First-principles data

Crystal  System  Method  Remark  Result
(001)-(2×1) surface of Si, clean away from the reaction site  reaction SiH2Cl* → SiHCl* + H* (decomposition of an adsorbed fragment; the group's H moves to a surface Si atom that is bonded to its site, and its Si atom bonds to a surface Si atom that is bonded to its site) at neighbouring atoms of two dimers in one row (Si-SiH2Cl and Si-Cl), 2.36 nm² cell  transition-state theory on RPBE//r2SCAN+rVV10  r2SCAN+rVV10 missed its lab check on barriers; a bare dimer is flat rather than buckled in some state  log k (base 10, s⁻¹), 400 °C 8.2; log k (base 10, s⁻¹), 600 °C 9.2; log k (base 10, s⁻¹), 800 °C 9.8; log k (base 10, s⁻¹), 1000 °C 10.3
amorphous Si3N4 with 4.3 NH2 and 4.3 NH per nm²  etch step (*N)2(*NH)SiF + HF(g) + H2O(g) → (*N)(*NH)SiF2 + *NH + H2O(g) (HF breaking the Si-N back bond (to *N), with H2O as the proton's relay), at the Si that starts bonded to F at 1.61, N at 1.70, N at 1.78 and N at 1.82 Å, whose 1.78 Å bond breaks, 1.16 nm² cell  transition-state theory on rev-vdW-DF2//r2SCAN+rVV10  r2SCAN+rVV10 missed its lab check on barriers; a lower path may exist; its edge-sharing tetrahedra may be unusually reactive; one patch of a glass that a learned potential made; one site of one small amorphous model; the surface is metastable, as it has a lower form  decadic logarithm of the barrier-crossing rate constant in s⁻¹ from the adsorbed state at 25 °C -12.5; decadic logarithm of the barrier-crossing rate constant in s⁻¹ from the adsorbed state at 250 °C -2.2; decadic logarithm of the barrier-crossing rate constant in s⁻¹ from the adsorbed state at 600 °C 3.3
non-crystalline AlF₃  ligand transfer F* + AlCl(CH3)2 → CH3* + AlFCl(CH3), which hands CH3 to a top Al atom (originally bonded to 5 F), 1.39 nm² cell  transition-state theory on RPBE//r2SCAN+rVV10  r2SCAN+rVV10 missed its lab check on barriers; a higher saddle may lie on the way; one site of one small amorphous model; the barrier may be largely the molecule's release from another site; the products lie above the transition state  common logarithm of the elementary-step rate constant in s⁻¹ at 150 °C, referenced to the adsorbed state -1.5; common logarithm of the elementary-step rate constant in s⁻¹ at 250 °C, referenced to the adsorbed state 1.2; common logarithm of the elementary-step rate constant in s⁻¹ at 350 °C, referenced to the adsorbed state 3.1
H/Si(001)-(2×1), H-covered everywhere but the reaction site  reaction SiCl4(g) → SiCl3* + Cl* (dissociative adsorption; SiCl3 goes to the Ge atom and Cl to the Si atom) at neighbouring atoms of two dimers in one row (bare Si and bare Ge), 2.36 nm² cell  transition-state theory on r2SCAN+rVV10  this method missed its lab check on barriers  log k (base 10, s⁻¹) referenced to the adsorbed state, T = 800 °C 10.5; log k (base 10, s⁻¹) referenced to the adsorbed state, T = 1000 °C 10.8
Re(0001) with a terrace F coverage of 3.8 nm⁻²  etch step *ReF2 + *F → ReF3(g) (the Re is an adatom, and takes F from the terrace), 1.05 nm² cell  transition-state theory on RPBE//r2SCAN+rVV10  not checked against measurements; the products lie above the transition state  base-10 logarithm of the rate constant over the barrier, in s⁻¹, at 25 °C 6.1; base-10 logarithm of the rate constant over the barrier, in s⁻¹, at 250 °C 9.0; base-10 logarithm of the rate constant over the barrier, in s⁻¹, at 600 °C 10.5
α-cristobalite SiO₂(101) with single silanols (one OH per surface Si) at 4.9 per nm²  reaction O-HfCl3* + H2O → O-HfCl2(OH)* + HCl (co-reactant's ligand exchange; following O-H* + HfCl4 → O-HfCl3* + HCl; the grafted Hf is bonded to one O and one OH of the surface), 1.63 nm² cell  transition-state theory on HSE06-D3(BJ)//r2SCAN+rVV10  r2SCAN+rVV10 missed its lab check on barriers; the products lie above the transition state  log k (base 10, s⁻¹) referenced to the adsorbed state, T = 400 °C 6.7
otherwise H-covered 4H-SiC(0001) with bilayer steps  reaction SiH3* + H* → SiH2* + H2(g) (elimination from an adsorbed fragment; the group's H leaves with the other site's H, and its Si atom bonds to that site) at two neighbouring atoms of a step's edge (C-SiH3 and C-H), 2.62 nm² cell  transition-state theory on RPBE//r2SCAN+rVV10  not checked against measurements  log10(k/s⁻¹) from the start of the reaction path at 1100 °C 2.1; log10(k/s⁻¹) from the start of the reaction path at 1350 °C 3.9; log10(k/s⁻¹) from the start of the reaction path at 1600 °C 5.3
a-InGaZnO₄ surface, OH coverage 6.9 nm⁻²  reaction O-H* + O-SiCl3* → (O)2SiCl2* + HCl (later ligand exchange; following O-H* + SiCl4 → O-SiCl3* + HCl; the grafted Si is bonded to one O of the surface), 1.16 nm² cell  transition-state theory on ωB97M-V//r2SCAN+rVV10  r2SCAN+rVV10 missed its lab check on barriers; may be largely strain; one patch of a glass that a learned potential made  log k (base 10, s⁻¹), 100 °C 4.2; log k (base 10, s⁻¹), 200 °C 5.6; log k (base 10, s⁻¹), 300 °C 6.6; log k (base 10, s⁻¹), 400 °C 7.2